compound, space group, functional, result
RuPdAs, F-43m, r2SCAN, "electrons per atom (filled shells, As 4p) 3.4; band centre from the Fermi level (filled shells, As 4p) -5.22 eV"
LaPt2In, P63/mmc, r2SCAN, absorption of a small sphere in water (400 to 700 nm) 22 μm²/μm³; absorption of a small sphere in water (700 to 1350 nm) 5.8 μm²/μm³
Sc2WRu5B2, P4/mbm, r2SCAN, mean Bader charge (Sc) 1.60 e; mean Bader charge (W) 0.68 e; mean Bader charge (Ru) -0.64 e; mean Bader charge (B) -0.35 e
BaCaF4, P4/mmm, HSE06, computed least direct gap 8.49 eV; computed band gap with spin-orbit coupling 8.19 eV
Tl2PuCl6, C2/m, r²SCAN+rVV10, volume 29 Å³/atom
Na5Ti2Si2O9(PO4), P-1, r²SCAN shifted to the HSE06 gap, refractive index at 589 nm (at 41° from b) 1.74; refractive index at 589 nm (at 20° from a) 1.78; refractive index at 589 nm (at 49° from b) 1.81
Zr2Pd3Au2, C2/m, r2SCAN, reflectance (450 nm) 51 %; reflectance (550 nm) 49 %; reflectance (633 nm) 52 %; reflectance (650 nm) 52 %
Y3Sb2As, I4/mmm, r²SCAN+rVV10, "electrons per atom (filled shells, Y 4d) 2.0; electrons per atom (filled shells, Sb 5s) 1.5; band centre from the Fermi level (filled shells, Sb 5s) -9.11 eV; electrons per atom (filled shells, Sb 5p) 3.9; band centre from the Fermi level (filled shells, Sb 5p) -2.23 eV; electrons per atom (filled shells, As 4s) 1.6"
Zr6ZnSn, Pm-3, r2SCAN, bulk modulus 102 GPa
BaAu4SnSb2, P4/mmm, r²SCAN+rVV10, states at the Fermi level per eV per atom of its element (Ba 5d) 0.34; states at the Fermi level per eV per atom of its element (Au 5d) 0.094; states at the Fermi level per eV per atom of its element (Sn 5s) 0.076; states at the Fermi level per eV per atom of its element (Sn 5p) 0.54; states at the Fermi level per eV per atom of its element (Sb 5s) 0.041; states at the Fermi level per eV per atom of its element (Sb 5p) 0.29
TlNBr, P21/c, r²SCAN+rVV10 shifted to the HSE06 gap, refractive index at 589 nm (perpendicular to the bc plane) 1.92; refractive index at 589 nm (along b) 2.05; refractive index at 589 nm (along c) 2.10
PbGeI4, C2/m, r²SCAN shifted to the HSE06 gap+SOC, refractive index at long wavelengths 2.66; electronic permittivity 7.09; refractive index at 589 nm 3.02; birefringence at long wavelengths 0.135; birefringence at 589 nm 0.270; onset of direct absorption at 1 per μm 2.33 eV
Sr2BiInSe5, Cmc21, r²SCAN+rVV10, electron mass (along a) 0.16 m_e; electron mass (along c) 0.27 m_e; electron mass (along b) 0.49 m_e
HgCd2Se2S, Cmc21, r²SCAN+rVV10, electron mass (along c) 0.077 m_e; electron mass (along b) 0.083 m_e; electron mass (along a) 0.087 m_e
NiCu6Ga, I4/mmm, r2SCAN, formation energy -0.1 eV/atom
Cs6H5I, C2/m, r²SCAN+rVV10, volume 36 Å³/atom